{"formula": "MgAl2Se4", "sg": "P-42m", "xc": "r²SCAN", "lowest optical phonon at the zone centre (negative if imaginary) [cm⁻¹]": 93.38, "mean lattice thermal conductivity at 300 K [W/(m K)]": 12.81, "lattice thermal conductivity across the c axis at 300 K [W/(m K)]": 15.29, "lattice thermal conductivity along the c axis at 300 K [W/(m K)]": 7.845, "mean lattice thermal conductivity at 300 K with a single isotope of each element [W/(m K)]": 13.53}
{"formula": "Sr4Sb2O", "sg": "I4mm", "case": "+2% uniaxial strain along [001], other dimensions held", "xc": "MN12-SX", "calculated band gap [eV]": 1.69}
{"formula": "CdCaC2N4", "sg": "R-3m", "case": "2 + 2 superlattice", "xc": "HSE", "calculated band gap [eV]": 3.96}
{"formula": "Tl2MoNaF6", "sg": "Fm-3m", "case": "+2% biaxial strain in the (111) plane", "xc": "LDA", "net moment [μB per atom]": 0.30}
{"formula": "YLa2Cl3", "sg": "C2/m", "xc": "optPBE-vdW", "remark": "doubtful: the reference from which the result counts may be unsound", "energy of mixing from YCl and LaCl in the R-3m structure [meV/atom]": -16.81}
{"formula": "Ni3Ta8C", "sg": "P422", "xc": "MACE-MPA-0 (machine-learned potential)", "bulk modulus [GPa]": 237}
{"formula": "Ca3SrNb2O9", "sg": "P-3m1", "xc": "HSE", "energy of formation [eV per atom]": -2.87}
{"formula": "Si2CGe", "sg": "Fmm2", "case": "-0.8% uniaxial strain along [001]", "xc": "SCAN+rVV10", "density of states within about 0.2 eV of the Fermi level [states/eV per atom]": 0.032, "energy relative to the unstrained cell [meV/atom]": 0.582, "uniaxial stress, positive in tension [GPa]": -1.425}